r2SCAN+rVV10 run on trigonal La3Sb2Te (P-3m1, no. 164) finished: unscreened intraband plasma energy = 3.39 eV, lowest principal unscreened plasma frequency = 3.28 eV, energy of the lowest plasmon mode = 1.02 eV, width of the transparency window above the plasmon = 0.39 eV, opaque-surface solar absorptance α_sol = 64 %, VLT (10 nm film) = 42 %
r2SCAN+U+rVV10 run on trigonal CoAg2Rb3Cl9 (P-3m1, no. 164) finished: volume per atom = 25 Å^3/atom
r2SCAN run on tetragonal AgMgLa4 (P4/mmm, no. 123) finished: Mg magnetic moment = -0.09 μ_B, Ag magnetic moment = -0.04 μ_B
r2SCAN run on orthorhombic Ni6MoSb (Pmm2, no. 25) finished: volume per atom = 12 Å^3/atom
r2SCAN run on orthorhombic GaNi2Er2 (Immm, no. 71) finished: plasma energy ħω_p = 4.05 eV, root-mean-square Fermi velocity = 4.58 ×10⁵ m/s, product of resistivity and mean free path = 14.6 ×10⁻¹⁶ Ω m², plasma frequency along the direction where it is lowest = 2.65 eV, maximum Drude plasma frequency = 5.17 eV, product of resistivity and electron mean free path along the most favourable axis = 10.3 ×10⁻¹⁶ Ω m²
r2SCAN+rVV10 run on monoclinic Tc2Br3F3 (P2/c, no. 13) finished: Tc-site V_zz = 18.2 ×10²¹ V/m², Tc quadrupolar asymmetry parameter η_Q = 0.16, magnitude of e²qQ/h at the Tc site = 56.7 MHz, maximum technetium nuclear quadrupole resonance (NQR) frequency = 9.43 MHz
r2SCAN run on tetragonal NiMoV (P4/nmm, no. 129) finished: Im ε_inter at ħω = 3 eV = 25, Im ε_inter at ħω = 5 eV = 12
r2SCAN run on monoclinic AlPt2Ba2 (C2/c, no. 15) finished: plasma energy ħω_p = 2.10 eV, root-mean-square Fermi velocity = 4.31 ×10⁵ m/s, product of resistivity and mean free path = 51.6 ×10⁻¹⁶ Ω m², plasma frequency along the direction where it is lowest = 1.76 eV, maximum Drude plasma frequency = 2.55 eV, product of resistivity and electron mean free path along the most favourable axis = 36.8 ×10⁻¹⁶ Ω m²